DFT results

Task: estimate the r2SCAN+rVV10 result for Hg5SeS4 (P3m1).
Answer: flatness of the Wulff construction 1 and area-weighted mean surface energy from the Wulff construction 0.34 J/m^2